First-principles data

When Sr2InSi (C2, monoclinic) is calculated with r2SCAN+SOC, the DOS near EF (about ±0.4 eV) is 0.373 states/eV per atom. We ran rev-vdW-DF2 on YWN3 (R3c, rhombohedral) (-3% uniaxial strain parallel to [11-20]) and found that its mean atomic volume is 12.0 Å³ per atom. We ran PBEsol on chalcopyrite AgInS2 (I-42d, tetragonal) and found that its E_form is -0.44 eV per atom. When Tl2SnPbS3 (Cm, monoclinic) is calculated with r2SCAN, the me* is 0.23 m_e. When Cs2Na2Mg4SbAs3 (I4mm, tetragonal) (-1.2% biaxial strain parallel to (001)) is calculated with WC, the mean atomic volume is 29.6 Å³ per atom. We ran PBEsol on Cd3As2O8 (P-1, triclinic) (lattice parameters set to Cu3As2O8 values) (remark: without LO-TO splitting) and found that its highest phonon wavenumber at q = 0 (without LO–TO splitting) is 945 cm⁻¹. We ran DD-RSH-CAM on MgHg2Zn2Se5 (Imm2, orthorhombic) and found that its calculated direct band gap is 1.434 eV. We ran r2SCAN on BaSbO3 (R-3, rhombohedral) (-2.25% biaxial strain parallel to (11-20)) and found that its lowest zone-centre optic mode frequency (negative when imaginary) is 59.12 cm⁻¹. When CuV2O6 (P-1) is calculated with HSE06, the mean atomic volume is 13.1 Å³ per atom. We ran r2SCAN on greenockite (CdS) (+3% uniaxial strain parallel to [0001]) and found that its lattice parameter a is 4.128 Å, its c-axis lattice parameter is 6.977 Å, its ρ is 4.661 g/cc, its mean distance to the closest neighbouring atom is 2.554 Å, its d_min(S–first shell) is 2.554 Å and its longest S bond length in the first coordination shell is 2.570 Å. As measured, unstrained CdS (greenockite, hexagonal, P63mc) has a density of 4.82 g/cm³. As measured, unstrained CdS (wurtzite, P63mc) has a = 4.14, c = 6.72 Å (298 K). When HfTiSi4C6 (Cm, monoclinic) is calculated with HISS, the calculated band gap is 1.93 eV. When Ba2TiGeO6 (Fm-3m) (on the lattice of Sr2TiGeO6) is calculated with OFR2, the calculated direct band gap is 3.100 eV.